Sc3MoO6 in R-3, no. 148 was studied in r2SCAN+U, where its electron effective mass in the ab plane equals 2.9 m_0 and its electron effective mass me* along the c direction equals 2.1 m_0.

Within r2SCAN+rVV10, (H3O)2GeF6·2H2O in P21/c, no. 14 is found to have an electron effective mass me* at 17° from a of 0.58 m_0, an electron effective mass along [010] of 0.60 m_0 and a conduction-band effective mass at 17° from the normal to the (001) plane of 0.62 m_0.

Within r2SCAN+rVV10, MgTcBr6 in P-31m is found to have an electron effective mass in the ab plane of 7.6 m_0 and an electron effective mass me* along the c direction of 6.6 m_0.

Within r2SCAN+rVV10, Sr4PSe2Br in P2/m is found to have an electron effective mass along [010] of 0.30 m_0, an electron effective mass along [101] of 0.31 m_0 and an electron effective mass along [10−1] of 1.4 m_0.